r2SCAN+rVV10 predicts that the band of the bend of NH bonded to two Si (2 modes per cell) at the reacting site before the step N-H* + SiHCl3 → N-SiHCl2* + HCl on β-Si3N4(0001) with NH2 and NH coverages of 6.0 and 6.0 nm⁻² (1.5 nm² cell) (remark: such values missed their lab check in r2SCAN+rVV10) has a harmonic vibrational frequency of the band's lowest mode of 1206 cm-1, an ω_harm (highest mode of the band) of 1220 cm-1, a band position in the harmonic approximation with the electric vector perpendicular to the surface of 1220 cm-1 and a harmonic wavenumber for an electric field parallel to the surface of 1210 cm-1.
r2SCAN+rVV10 predicts that the band of the O-H stretch of hydrogen-bonded OH bonded to two Al and Hf (2 modes per cell) at the reacting site before the step O-H* + O-Hf(OH)3* → (O)2Hf(OH)2* + H2O (earlier: HfCl4 binds at O-H and loses Cl as HCl, then H2O replaces the grafted group's Cl with OH, releasing HCl (three times)) on hydroxylated α-Al2O3(0001), with 15.3 bridging OH per nm² (1.4 nm² cell) (remark: such values missed their lab check in r2SCAN+rVV10) has a harmonic vibrational frequency of the band's lowest mode of 3440 cm-1 and an ω_harm (highest mode of the band) of 3448 cm-1.